Computed values

[r²SCAN] AlGaAs2(110) covered by RuO2: interface energy per unit area = -4.38 J/m^2
[r²SCAN] AlP(110) covered by Ba: interface energy per unit area = -1.23 J/m^2
[r²SCAN] Cr3Si on CdS(10-10): interface energy per unit area = 1.80 J/m^2
[r²SCAN] CdSe(10-10) covered by TiGe2: interface energy per unit area = 0.586 J/m^2
[r²SCAN] SiGe(001) covered by Zr5Si3: interface energy per unit area = 0.835 J/m^2
[r²SCAN] CdSe(10-10) covered by YSi: interface energy per unit area = -1.75 J/m^2
[r²SCAN] Ge(111) covered by Cr3Ge: interface energy per unit area = 1.71 J/m^2
[r²SCAN] GaSb(110) covered by Ho: interface energy per unit area = -2.47 J/m^2